Calculated properties

According to WC, Sr2SbAsH2 (space group Pm) (remark: doubtful: it includes the strain energy of another functional's geometry) has a mixing enthalpy with respect to P21/m SrAsH and P21/m SrSbH of 18.70 meV/atom.